Calculations on an O vacancy near the interface of amorphous HfO2 on amorphous In2O3 (5.0 Å into the amorphous In2O3 from interface 1, at a site bonded to 4 In) with HISS (remark: one site in one model; shallow levels aren't counted; the defect moves or rebonds away from this site; a lower structure may be missing) yield a charge state stable throughout the band gap of amorphous In₂O₃ of 2 e.